{"formula": "Cl-doped amorphous Ga-Zn-O (one Cl_O, Ga:Zn = 5:1)", "case": "in place of an O atom that had three Ga nearest neighbors at 1.87, 1.93 and 1.95 Å", "xc": "HSE", "remark": "a learned potential made the glass; not checked against measurements; one site in one model; includes a lasting rearrangement of the glass", "Fermi level, counted upwards from the conduction band minimum, at which the ion takes two electrons and parts into a neutral O vacancy and a distant ion (charge +1) [eV]": -0.37}
{"formula": "elementary step HCOOH* → HCO* + OH* over Rh(111) at a (Cp) precoverage of 1.9 per nm²", "case": "1.57 nm² surface supercell", "xc": "optB88-vdW//rev-vdW-DF2", "remark": "the same calculation in rev-vdW-DF2 missed its lab check on clean surfaces' barriers", "reverse activation energy relative to the separately adsorbed products [eV]": 0.45}
{"formula": "silicon–carbon bond cleavage by the F⁻ ion in water for SiC or SiCO modeled as the cluster SiF₃-C(SiH₃)₃", "case": "with 3 extra explicit water molecules and 1 M etchant, via an associative route", "xc": "ωB97M-V/SMD//B3LYP-D4", "remark": "this method missed its lab check; rough, as its top isn't a saddle", "gas-phase electronic term ΔE‡_gas of the Gibbs energy of activation at 25 °C [kJ mol⁻¹]": 130.7, "solvation contribution to the Gibbs free energy of activation (implicit solvent, 25 °C) [kJ mol⁻¹]": -35.2, "zero-point correction to the Gibbs free energy barrier at 25 °C [kJ mol⁻¹]": -4.7, "thermal enthalpy contribution to ΔG‡ at 25 °C [kJ mol⁻¹]": -2.9, "−TΔ‡S (25 °C) [kJ mol⁻¹]": 6.0}
{"formula": "Ge4SeS3", "sg": "P-1", "case": "Er on Ge's site, an ordered alloy, on the 2i site with 3 S neighbours at a mean 2.44 Å", "xc": "HSE06 + a hydrogenic model with r2SCAN's band mass", "remark": "this method missed its lab check; 4f levels left out", "donor level (+1/0) above Ev [eV]": 1.61, "donor level (+1/0) below Ec [eV]": 0.03}
{"formula": "formation of [In(C₃H₂O₄)₃]³⁻ and 2 H₂O from [In(C₃H₂O₄)₂(H₂O)₂]⁻ and C₃H₂O₄²⁻ in water", "case": "ligand, in any protonation state: malonate", "xc": "PBE0-D3(BJ)/SMD//B3LYP-D4 with 12 explicit outer waters", "remark": "the same calculation in ωB97M-V/SMD missed its lab check; the method's mean absolute error on like measurements is 3.3 log units", "log10 K_assoc at T = 25 °C": -1.4}
{"formula": "the reaction SiH2I2* → SiHI2* + H* on Si-terminated TaSi2(10-12) precovered with 7.9 CH3O per nm²", "case": "1.53 nm² cell", "xc": "harmonic transition-state theory on RPBE//rev-vdW-DF2", "remark": "the surface itself rearranges; the layer rearranges into a lower form than its reference; an adsorbed state may be short-lived; it may split as it lands; the layer has a lower arrangement that the search missed; counts from the reactant's rearranged layer; the top may be too high, as its layer is in a higher form than the reactant's; the search may have missed a lower arrangement of the layer; may include a further rebuilding of the surface; the reactant is unbound in this method, so this means little", "log10 of the rate constant of the forward reaction in s⁻¹ at 200 °C": -15.9, "log10 of the rate constant of the forward reaction in s⁻¹ at 300 °C": -11.0, "log10 of the rate constant of the forward reaction in s⁻¹ at 400 °C": -7.5}
{"formula": "InGaZnO4 (R3m) with As on 11.1% of the Zn sites (1.4×10²¹ cm⁻³)", "case": "crystal with Ga and Zn in separate layers, periodic array of neutral dopants, at the undoped r2SCAN lattice, site symmetry 1, no spin-orbit coupling", "xc": "LAK on r2SCAN geometries", "remark": "not checked against measurements; another form is close in energy, and other methods may prefer it", "ΔE_VBM (doped minus undoped, host cores aligned) [eV]": 0.012, "retained spectral weight at the valence band maximum (VBM) [%]": 53, "proportion of the VBM wavefunction residing on As [%]": 0.3, "conduction-band shift ΔEc relative to the undoped crystal, aligned at the host cores [eV]": 0.257, "Bloch character retained by the conduction band edge [%]": 76, "As-projected weight of the conduction-band edge [%]": 6.0}
{"formula": "monoclinic hafnium(IV) oxide", "sg": "P2₁/c", "case": "Zr_Hf-La_Hf, charge state -1", "xc": "r²SCAN", "O Bader charge (one atom, 0.8 Å from the defect center) [e]": -1.28, "O Bader charge (one atom, 2.4 Å from the defect center) [e]": -1.36, "average Bader charge of 2 O atoms 2.5 Å from the defect center [e]": -1.29, "Hf Bader charge (one atom, 2.8 Å from the defect center) [e]": 2.64, "O Bader charge (one atom, 2.9 Å from the defect center) [e]": -1.36, "average Bader charge of 2 O atoms 3.0 Å from the defect center [e]": -1.29}